crystal; symmetry; case; functional; result
TiCoGa5; P4/mmm; -; DFT-LDA; atomic volume 14.4 A^3/atom
Na6SbBi; P-6m2; uniaxial strain ∥ [1-100]: +0.5%; HSE06 hybrid DFT; theoretical bandgap 0.46 eV